DFT results

When the reaction As-Se + H2 → As-H + H-Se of one molecule with one As-Se bond in As2Se3 (amorphous) (product state for one 2.67 Å As–Se bond chosen for a low-energy transition state, attacked As bonded to 3 Se, leaving Se bonded to 2 As with a bond angle of 108°) is calculated with r2SCAN+rVV10 (remark: a learned potential made the glass), the distance between the attacked As and the leaving Se is 3.56 angstrom, the As–H distance (attacked atom to the molecule's attacking atom) is 1.54 angstrom, the distance between the molecule's attacking and transferred hydrogen atoms is 2.59 angstrom and the distance between the leaving Se and the transferred H is 1.50 angstrom.